DFT results

HCOOH on ruthenium(10$\bar{1}$5) with a chd precoverage of 1.2 per nm², 1.69 nm² cell, chd: 1,3-cyclohexadiene by r²SCAN+rVV10//rev-vdW-DF2 (remark: the same calculation in rev-vdW-DF2 missed its lab check on clean surfaces; an adsorbed state may be short-lived; the clean surface's cell may differ in width) -> change in adsorption energy from the clean surface (positive if weaker) 0.24 eV
Rh(Me-amd)(CO)2 adsorbed on Rh(111) precovered with 6.4 CH3 per nm², 1.57 nm² cell, Me-amd: N,N'-dimethylacetamidinate by optB88-vdW//rev-vdW-DF2 (remark: the same calculation in rev-vdW-DF2 missed its lab check on clean surfaces; a ligand is bound by another atom than usual) -> change in adsorption energy from the clean surface (positive if weaker) 0.85 eV
N2 adsorbed on Mo(110) precovered with 1.1 PhMe per nm², slab area 1.75 × 10⁻¹⁴ cm² per cell by rev-vdW-DF2 (remark: this method missed its lab check on clean surfaces; the clean surface's cell may differ in width) -> change in adsorption energy from the clean surface (positive if weaker) -0.02 eV
Ir(CH2CHCHCH2)Cp adsorbed on Ir(111) precovered with 1.9 (Cp) per nm², slab area 1.61 × 10⁻¹⁴ cm² per cell by rev-vdW-DF2 (remark: this method missed its lab check on clean surfaces; the layer has a lower arrangement that the search missed; it binds differently on the clean surface) -> change in adsorption energy from the clean surface (positive if weaker) 0.12 eV
Co(CH$_{2}$CHCH$_{2}$)(CO)$_{3}$ adsorbed on Si-terminated CoSi$_{2}$(111) precovered with 6.1 Co per nm², slab area 1.49 × 10⁻¹⁴ cm² per cell by r²SCAN+rVV10//rev-vdW-DF2 (remark: the same calculation in rev-vdW-DF2 missed its lab check on clean surfaces; a bond is so stretched that an adsorbate may be little more than its pieces; may include the slab's own magnetism; it binds differently on the clean surface) -> change in adsorption energy from the clean surface (positive if weaker) -2.37 eV
AlCl3 adsorbed on Al-terminated RuAl(100) precovered with 2.5 (EtCp) per nm², 1.61 nm² cell by r²SCAN+rVV10//rev-vdW-DF2 (remark: the same calculation in rev-vdW-DF2 missed its lab check on clean surfaces; the search may have missed a lower arrangement of the layer; the clean surface's cell may differ in width) -> change in adsorption energy from the clean surface (positive if weaker) 0.65 eV